{"formula": "tridymite-type AlPO4", "sg": "P63mc", "xc": "DD-r2SCANH", "calculated band gap [eV]": 10.6, "experimental value": "AlPO4 (phase not stated): optical gap 8.1 eV"}
{"formula": "CsAg2As", "sg": "I41/amd", "xc": "HSE06", "calculated band gap [eV]": 1.3}
{"formula": "KNaSnSb2", "sg": "I-4m2", "xc": "HSE06", "calculated band gap [eV]": 0.0}
{"formula": "Tl2CdGeSe4", "sg": "I-42m", "xc": "HSE06", "calculated band gap [eV]": 1.2, "experimental value": "band gap 1.71 eV (tetragonal)"}